Simulation summary

At the r²SCAN+rVV10 level, the reaction Ti-O + CH3OH → Ti-OCH3 + H-O of one molecule with one Ti-O bond in amorphous TiO2 (at one 1.96 Å bond picked as typical, with the attacked Ti bonded to 6 O, and the leaving O to 3 Ti at angles of 99° and 102° to the bond) (remark: a learned potential made the glass; other bonds change too; rough, as the saddle's unstable mode wasn't resolved; the attacked bond doesn't fully break) shows a ZPE(TS) − ZPE(free gas) − ZPE(empty glass) of 0.09 eV.
At the r²SCAN+rVV10 level, the etch step (*O)SiF(CH3)2 + HF(g) + NH3(g) → *OH + NH3(g) + SiF2(CH3)2(g) (HF breaking the last Si-O back bond, with NH3 as the proton's relay) on α-cristobalite SiO2(101) with 4.9 single silanols per nm² (1.63 nm² cell) shows a transition-state ZPVE relative to that of the separated reactants of 0.19 eV and a zero-point correction ΔE_ZPE to the energy of reaction from isolated reactants to isolated products of 0.05 eV.